{"formula": "Cu2Be", "sg": "P4_122", "case": "treated as non-magnetic", "xc": "DFT (r2SCAN)", "average volume per atom [Å^3/atom]": 10.4}